Computed values

According to r²SCAN+U, hexagonal MnIn2GaO6 (space group #187) (remark: the magnetic order is undecided) has a maximum atomic magnetic moment μ_max of 3.23 Bohr magnetons and a Js of 0.00 T. According to r²SCAN+rVV10, Zn3NiS5 (space group P21) has a maximum atomic magnetic moment μ_max of 1.22 Bohr magnetons, a Js of 0.00 T, a magnitude of the spin polarisation of the Fermi-level density of states of 4 % and an energetic preference for ferromagnetism over the lowest-lying alternative ordering of -81 meV per magnetic atom. According to r²SCAN+U, orthorhombic CuFeRh2O5 (space group #36) has a maximum atomic magnetic moment μ_max of 3.81 Bohr magnetons, a Js of 0.00 T and an energetic preference for ferromagnetism over the lowest-lying alternative ordering of -163 meV per magnetic atom. According to r2SCAN meta-GGA, cubic Ni3Cu (space group #221) has a maximum atomic magnetic moment μ_max of 0.62 Bohr magnetons, a Js of 0.47 T, a magnitude of the spin polarisation of the Fermi-level density of states of 62 % and an energetic preference for ferromagnetism over the lowest-lying alternative ordering of 52 meV per magnetic atom. At the r2SCAN meta-GGA level, Ni3Mo2N4 (space group P-31m) shows a maximum atomic magnetic moment μ_max of 0.98 Bohr magnetons, a Js of 0.11 T, a magnitude of the spin polarisation of the Fermi-level density of states of 12 % and an energetic preference for ferromagnetism over the lowest-lying alternative ordering of -72 meV per magnetic atom. At the r²SCAN+rVV10 level, TiP3N6 (space group C2/c) (remark: the magnetic order is undecided) shows a maximum atomic magnetic moment μ_max of 0.70 Bohr magnetons, a Js of 0.11 T and an energetic preference for ferromagnetism over the lowest-lying alternative ordering of 0.0 meV per magnetic atom. According to r2SCAN meta-GGA, TcSiO4 (space group Cmmm) has a maximum atomic magnetic moment μ_max of 1.22 Bohr magnetons, a Js of 0.00 T and an energetic preference for ferromagnetism over the lowest-lying alternative ordering of -163 meV per magnetic atom. At the r2SCAN meta-GGA level, rhombohedral Sr3TaO5 (space group #148) shows a maximum atomic magnetic moment μ_max of 0.03 Bohr magnetons.